Calculated properties

## 3R-molybdenum diselenide (R3m, No. 160), holes
PBEsol on HSE06 bands results
remark: The mobility isn't shown to be converged with the carriers' mesh of wavevectors
carrier drift mobility in the a direction at room temperature: 220 cm²/(V s)
drift mobility along the c axis at room temperature: 100 cm²/(V s)

## Mg2Cd3TeS4 (I-4m2, No. 119), T/K = 300
r²SCAN+rVV10 results
phonon frequency below which 50% of the heat is carried: 40 cm⁻¹
phonon frequency below which 90% of the heat is carried: 135 cm⁻¹

## Gd3AlVS7 (P63), at 600 K
DFT (r2SCAN) results
3rd-order/2nd-order force ratio in percent for thermal displacements with classical statistics: 24
percentage contribution of four-phonon processes to the scattering of heat-carrying phonons: 9
percentage contribution of tunneling to thermal conductivity: 22

## Mg2TeS (I-42d, No. 122)
r²SCAN+rVV10 results
mean vibrational wavenumber of the Mg sublattice: 242 cm⁻¹
mean vibrational wavenumber of the Te sublattice: 97 cm⁻¹
mean vibrational wavenumber of the S sublattice: 230 cm⁻¹

## Ba2ZnSb2 (Ibam, No. 72)
r²SCAN + SOC results
remark: The undoped crystal's own electrons and holes change the coefficient by 10 μV/K or more up to 10¹⁹ per cm³ at 600 K and up to 10¹⁹ at 900 K, and the second set's often at heavier doping and lower temperature too. Those values hang on the gap, and on giving electrons and holes the same relaxation time. r2SCAN usually makes a gap too narrow. HSE06 gives these bands a gap of 0.58 eV
intrinsic σ/τ at room temperature: 0.00083 ×10¹⁸ per Ω m s
intrinsic σ/τ at 600 K: 0.12 ×10¹⁸ per Ω m s
intrinsic σ/τ at 900 K: 0.81 ×10¹⁸ per Ω m s

## Mg2CdO3 (P-3m1, No. 164)
DFT (r2SCAN) results
single-axis rms displacement u_rms (Mg, 298 K): 0.069 Å
single-axis rms displacement u_rms (Cd, 298 K): 0.068 Å
single-axis rms displacement u_rms (O, 298 K): 0.071 Å

## barium zincate (Cmcm, No. 63)
DFT (r2SCAN) results
root mean square displacement (RMSD) of Ba along the crystallographic a axis at 298 K: 0.074 Å
rms displacement of Ba along the b axis at 298 K: 0.083 Å
u_rms of Ba along c at 298 K: 0.100 Å
root mean square displacement (RMSD) of Zn along the crystallographic a axis at 298 K: 0.083 Å
rms displacement of Zn along the b axis at 298 K: 0.075 Å
u_rms of Zn along c at 298 K: 0.077 Å

## Ca4Mg3H14 (P-62m, No. 189)
DFT (r2SCAN) results
remark: signs depend on the cell's orientation
r11 (electronic contribution): 0.16 pm/V

## full-Heusler Fe2VAl, T/K = 600
DFT (r2SCAN) results
phonon frequency below which 50% of the heat is carried: 204 cm⁻¹
phonon frequency below which 90% of the heat is carried: 306 cm⁻¹

## TaS4 (C2/c, No. 15)
r²SCAN + SOC results
remark: The undoped crystal's own electrons and holes change the coefficient by 10 μV/K or more up to 10¹⁸ per cm³ at 600 K and up to 10¹⁹ at 900 K, and the second set's often at heavier doping and lower temperature too. Those values hang on the gap, and on giving electrons and holes the same relaxation time. r2SCAN usually makes a gap too narrow. HSE06 gives these bands a gap of 1.29 eV
intrinsic carrier concentration at 600 K: 2.9e+17 cm^-3
intrinsic carrier concentration at 900 K: 4.8e+18 cm^-3

## CaCoIrSi2 (I-4m2, No. 119)
PBEsol + SOC results
intrinsic resistivity at 300 K: 13.0 μΩ-cm

## KIn(TeO3)2 (Pnma, No. 62), T/K = 300
DFT (r2SCAN) results
phonon frequency below which 50% of the heat is carried: 41 cm⁻¹
phonon frequency below which 90% of the heat is carried: 151 cm⁻¹

## C10H14CuIS2 (C2/m), electrons
HSE06 + SOC results
S (900 K, doping 1e+18 cm⁻³): -724 μV K⁻¹
S (900 K, doping 1e+19 cm⁻³): -525 μV K⁻¹
S (900 K, doping 1e+20 cm⁻³): -326 μV K⁻¹
S (900 K, doping 1e+21 cm⁻³): -121 μV K⁻¹

## KNaEuNbO5 (P4/nmm, No. 129)
DFT (r2SCAN) results
single-axis rms displacement u_rms (K, 298 K): 0.162 Å
single-axis rms displacement u_rms (Na, 298 K): 0.093 Å
single-axis rms displacement u_rms (Eu, 298 K): 0.075 Å
single-axis rms displacement u_rms (Nb, 298 K): 0.071 Å
single-axis rms displacement u_rms (O, 298 K): 0.101 Å

## Ca3AlAs3 (Pnma, No. 62), holes
r²SCAN + SOC results
remark: The undoped crystal's own electrons and holes change the coefficient by 10 μV/K or more up to 10¹⁸ per cm³ at 900 K, and the second set's often at heavier doping and lower temperature too. Those values hang on the gap, and on giving electrons and holes the same relaxation time. r2SCAN usually makes a gap too narrow. HSE06 gives these bands a gap of 1.26 eV
S (300 K, doping 1e+18 cm⁻³): 427 μV K⁻¹
S (300 K, doping 1e+19 cm⁻³): 241 μV K⁻¹
S (300 K, doping 1e+20 cm⁻³): 111 μV K⁻¹
S (300 K, doping 1e+21 cm⁻³): 27 μV K⁻¹

## NaSrAs (P-62m, No. 189)
r²SCAN + SOC results
ratio of a-axis electrical conductivity to relaxation time at 900 K without doping: 0.00033 ×10¹⁸ per Ω m s
relaxation-time-normalized electrical conductivity of the undoped crystal parallel to the c axis at 900 K: 0.00075 ×10¹⁸ per Ω m s

## Ta (Im-3m)
PBEsol + SOC results
root-mean-square Fermi velocity: 0.64 ×10⁶ m/s
logarithmic average phonon frequency ω_log: 12 meV
ħω̄_2: 14 meV
product λ⟨ω²⟩ of electron-phonon coupling strength and mean-square phonon energy: 180 meV²
energy below which phonons contribute 50% of the EPC constant λ: 13 meV
high-energy cut-off of the phonon spectrum: 21 meV

## InGaAsP (R3m)
r²SCAN+rVV10 and r²SCAN results
frequency of the strongest IR mode: 302 cm⁻¹
intensity of the strongest IR band: 600 km/mol
combined IR intensity of all vibrational modes: 1183 km/mol
highest polar LO phonon frequency: 342 cm⁻¹

## BaSr2(AsO4)2 (R-3m, No. 166), holes
HSE06 + SOC results
remark: The holes are so heavy that they may hop rather than move in bands, which the calculation assumes
peak thermoelectric power factor per relaxation time at room temperature: 16 ×10¹⁰ W/(m K² s)
peak thermoelectric power factor per relaxation time at 600 K: 19 ×10¹⁰ W/(m K² s)
peak thermoelectric power factor per relaxation time at 900 K: 20 ×10¹⁰ W/(m K² s)

## cubic antiperovskite Ca3BiN, electrons in the conduction band
HSE06 + SOC results
maximum power factor divided by relaxation time at 600 K with a Seebeck coefficient magnitude of at least 100 μV/K: 14 ×10¹⁰ W/(m K² s)

## iron oxyfluoride (P42/m, No. 84), T/K = 600
r²SCAN+U results
3rd-order/2nd-order force ratio in percent for thermal displacements with classical statistics: 22
percentage contribution of four-phonon processes to the scattering of heat-carrying phonons: 12
percentage contribution of tunneling to thermal conductivity: 16

## Ba2BiVO6 (Cmc21, No. 36), holes
HSE06 + SOC results
S (600 K, doping 1e+18 cm⁻³): 743 μV K⁻¹
S (600 K, doping 1e+19 cm⁻³): 544 μV K⁻¹
S (600 K, doping 1e+20 cm⁻³): 345 μV K⁻¹
S (600 K, doping 1e+21 cm⁻³): 140 μV K⁻¹

## Ti15Si9C (P63mc, No. 186)
DFT (PBEsol) results
median phonon energy weighted by contribution to the resistivity at 77 K: 17 meV

## Ba3Sc2O5S (P4/mmm, No. 123), electrons in the conduction band
r²SCAN + SOC results
S (600 K, doping 1e+18 cm⁻³): -547 μV K⁻¹
S (600 K, doping 1e+19 cm⁻³): -351 μV K⁻¹
S (600 K, doping 1e+20 cm⁻³): -175 μV K⁻¹
S (600 K, doping 1e+21 cm⁻³): -56 μV K⁻¹